| crystal | system | method | remark | mean ICOHP for O-Ge pairs where the added O binds to 3 Ge [eV] | ⟨ICOBI⟩(O–Ge), added O, CN_Ge = 3 |
|---|---|---|---|---|---|
| H-terminated Ge(110) (one H per top Ge) with 17.7 O per nm² adsorbed | 1.36 nm² cell | r2SCAN+rVV10 | a rebuilt layer, which a real surface needn't reach; from a provisional projection | -5.00 | 0.51 |